Simulation summary

| Compound | Symmetry | Functional | Remark | Result |
|---|---|---|---|---|
| In7 Sn2 | P-31m, trigonal | MACE-MPA-0 (machine-learned potential) | - | C44 3.00 GPa; isotropic Poisson ratio (VRH) 0.444; polycrystalline P-wave velocity 2.312 km/s; aggregate shear-wave velocity VS 0.736 km/s; θD from elastic constants 82.77 K |
| Sc2MnCdC | P4/mmm | LDA | - | magnetic moment 0.00 μB per atom |
| Br6 Cd1 Ge2 | P-31m, trigonal | mBEEF | - | effective mass of electrons 0.51 m0 |
| AuNCO | Cmcm | rVV10 | doubtful | hole conductivity effective mass (directional harmonic mean) 0.515 m0 |